DFT results

Formula  Space group  Case  experiment  Theory  Result
PbSnSTe  #25  -  -  r2SCAN meta-GGA  calculated energy gap 0.00 eV
Li2PdBr6  #162  2D form, 1L  -  HSE06+D3  calculated minimum vertical band gap 2.422 eV
Y3Au4Ga2  #12  (1 1 0) face, 8.2 Å thick layer  -  DFT (PBEsol)  D(E) averaged from about 0.2 eV below to about 0.2 eV above E_F 0.656 states/eV per atom
CdZn4Se3Te2  Imm2  (010) surface, 6.3 Å film  -  r2SCAN meta-GGA  IP 5.25 eV
MgCd3Se2Te2  P3m1  neutral Te interstitial, 48-atom cell  -  r2SCAN meta-GGA  greatest distance moved by any host atom 1.742 Å
La2PtPd2  #71  (1 0 0) face, 12.4 Å thick layer  -  rev-vdW-DF2  calculated energy gap 0.00 eV
cooperite (PtS)  -  -  band gap = 0.64 eV (thermal gap)  WC  calculated largest gap near E_F 0.227 eV; calculated HOMO-LUMO gap 0.227 eV
K2AgCuF6  #139  neutral F vacancy (VF), 30-atom supercell  -  r2SCAN meta-GGA  mean outward NN displacement Δr around the defect -0.106 Å; greatest distance moved by any host atom 0.247 Å
SrPd4Ag  #216  Sr-site Ca (CaSr), 1 of 4 replaced  -  HSE06 hybrid DFT  D(E) averaged from about 0.4 eV below to about 0.4 eV above E_F 0.457 states/eV per atom
YTaN2  #194  (11-20) face, 4.7 Å thick layer  -  r2SCAN meta-GGA  D(E) averaged from about 0.2 eV below to about 0.2 eV above E_F 0.405 states/eV per atom
CuIrS2  #11  (1 1 0) face, 12.2 Å thick layer  -  r2SCAN meta-GGA  EA 4.45 eV
Sc4Li2Al3Ga  #38  -  -  HSE06 hybrid DFT  ΔE_f -0.34 eV per atom